Calculated properties

wurtzite AlN [P63mc], Ge on Al's site next to Li on Al's site, charge 0, spin 1/2, about Cs symmetry, nucleus: Li with 4 N at 1.94 to 2.33 Å, part of the defect, 2.33 Å from the atom with the most spin / r2SCAN on HSE06 geometries / a_iso(⁷Li): -7.83 MHz / lithium-7 axial hyperfine parameter (A∥ − a_iso)/2: 2.54 MHz / nuclear quadrupole coupling constant of lithium-7: -0.39 MHz / Voronoi atomic spin population ρ: 0.021 electrons
wurtzite GaN [P63mc], Al on Ga's site next to Li on Ga's site, charge 0, spin 1, about C1 symmetry, nucleus: Li with 4 N at 1.92 to 2.32 Å, part of the defect, 2.27 Å from the atom with the most spin / r2SCAN on HSE06 geometries / a_iso(⁷Li): -8.86 MHz / lithium-7 axial hyperfine parameter (A∥ − a_iso)/2: -1.13 MHz / nuclear quadrupole coupling constant of lithium-7: 0.40 MHz / Voronoi atomic spin population ρ: 0.044 electrons
α-quartz silica, Sn(Si)-Li(i) complex, charge 0, spin 1/2, about C1 symmetry, nucleus: Li with 4 O at 1.83 to 2.00 Å and 1 Si at 2.59 Å, part of the defect, 2.9 Å from the atom with the most spin / HSE06 / a_iso(⁷Li): 1.07 MHz / lithium-7 axial hyperfine parameter (A∥ − a_iso)/2: 0.90 MHz / nuclear quadrupole coupling constant of lithium-7: -0.14 MHz / Voronoi atomic spin population ρ: 0.002 electrons